DFT results

| formula | space group | experimental value | method | remark | enthalpy of formation [eV atom⁻¹] |
|---|---|---|---|---|---|
| rhombohedral Cr1 F3 | R3̄c | formation enthalpy = -1110 kJ/mol (298 K) | DFT (PBEsol) | - | -2.61 |
| cubic Ag3 Ga1 | Pm3̄m | - | RPA@r²SCAN | - | 0.01 |
| orthorhombic Ca2 Ni1 Rh1 Zn1 | Imm2 | - | PET-OMat-S (machine-learned potential) | - | -0.38 |
| A15 Nb₃Au | - | - | SCAN | doubtful: it includes the strain energy of another functional's geometry | -0.24 |
| tetragonal C6 Hf1 Ta2 W3 | P4mm | - | PET-MAD-S 1.6 (machine-learned potential) | - | -0.32 |
| CdZn3O4 | R3m | - | DFT (r2SCAN) | - | -1.47 |
| W5Ta4 | C2/m | - | MACE-MPA-0 (machine-learned potential) | - | -0.10 |
| hexagonal ordered SnSe₁.₅Te₀.₅ | P6̄m2 | - | MS2 | doubtful: it includes the strain energy of another functional's geometry | -0.11 |
| triclinic Ag2 Be1 Se3 Sn1 Te1 | P1 | - | SOGGA | - | -0.26 |
| Au3Sn4 | C2/m | - | DFT (PBEsol) | - | -0.19 |
| rhombohedral ordered Mg₀.₇₅Cd₀.₂₅Se₀.₅Te₀.₅ | R3m | - | DFT (PBEsol) | - | -0.85 |
| cubic Fe2 Ni1 | Fd3̄m | - | hybrid DFT (HSE06) | doubtful | 0.20 |
| tetragonal Ge1 Li2 Pb1 S4 | I4̄2m | - | DFT (LDA) | - | -0.92 |
| tetragonal Mo1 Ni3 Ru3 Ti1 | P4mm | - | hybrid DFT (HSE06) | doubtful: it includes the strain energy of another functional's geometry | -0.16 |
| orthorhombic In1 Pt2 Sr2 | Immm | - | OFR2 | doubtful: it includes the strain energy of another functional's geometry | -0.81 |
| tetragonal As2 C1 Sc2 Y2 | I4/mmm | - | rVV10 | - | -1.02 |